formula & space group & case & method & result \\
\hline
Sr2BiNbO6 & Pmm2 & - & r2SCAN+rVV10 & volume 16.5 Å3/atom \\
FeMn3P4 & Pm, #6 & -0.75% biaxial strain in the (010) plane & DFT-PBE & lattice constant a 5.133 Å; lattice constant b 3.163 Å; lattice constant c 5.773 Å; crystal density 6.104 g cm⁻³; nearest-neighbor distance averaged over all atoms 2.248 Å; shortest Fe–X distance (X in the first shell) 2.228 Å \\